Computed values

With PET-MAD-S 1.6 (machine-learned potential), we obtain for a 2D sheet of SnSSe a formation energy per atom of -0.15 eV/atom.
Calculations on rhombohedral Bi in R-3m (-1% biaxial strain in the (0001) plane) with r2SCAN yield an electronic density of states near the Fermi level (within about 0.2 eV) of 0.083 states/eV per atom, a strain energy of 1.518 meV/atom and a half-trace of the in-plane stress tensor (compression negative) of -0.655 GPa.
With r2SCAN, we obtain for trigonal HgZnS$_2$ in #156 (under 1 GPa) an a-axis length of 3.947 Å, a cell length c of 19.81 Å, a mass density of 6.151 g/cc, a ⟨d$_{NN}$⟩ of 2.385 Å, a shortest Zn–neighbor distance in the first coordination shell of 2.304 Å and a longest Zn bond length in the first coordination shell of 2.387 Å.
With PBEsol, we obtain for trigonal InGaN$_2$ in #156 a m$_e$* of 0.05 m_e.
Calculations on monoclinic ZrPt$_3$Se$_8$ in #12 with PBE+D3(BJ) yield a formation energy per atom of -0.56 eV/atom.
Calculations on rhombohedral Si$_3$C$_2$ in #160 (-4.5% (0001) biaxial strain, out-of-plane dimension fixed) with rev-vdW-DF2 yield an electronic density of states near the Fermi level (within about 0.2 eV) of 0.107 states/eV per atom, a strain energy of 55.43 meV/atom and a half-trace of the in-plane stress tensor (compression negative) of -18.91 GPa.
Calculations on tetragonal BaCaSn$_2$O$_6$ in #123 with LDA (remark: doubtful: it includes the strain energy of another functional's geometry) yield a formation energy per atom of -2.54 eV/atom.
With PBE, we obtain for orthorhombic CaMn$_5$Ir$_2$ in #38 an electronic density of states near the Fermi level (within about 0.2 eV) of 1.039 states/eV per atom, a degree of spin polarisation around E$_F$ of -3.12 % and a maximum site-projected spin moment of 3.557 μB.
Calculations on tetragonal BaPbNb$_2$O$_6$ in #123 (under 10 GPa) with r2SCAN yield an electronic density of states near the Fermi level (within about 0.2 eV) of 0.279 states/eV per atom.
Calculations on orthorhombic WMo$_3$Se$_8$ in #25 with r2SCAN yield a hole effective mass (harmonic mean over directions) of 0.917 m_e.
Calculations on tetragonal In$_4$P$_2$AsSb in #115 (+1.5% (001) biaxial strain, out-of-plane dimension fixed) with MACE-MPA-0 (machine-learned potential) yield a lowest q = 0 optical phonon frequency ν$_{opt}$ (minus sign if imaginary) of 48.11 cm^-1.
With PBE, we obtain for trigonal HfSiC$_2$ in #156 (remark: doubtful) a hole effective mass (harmonic mean over directions) of 1.380 m_e.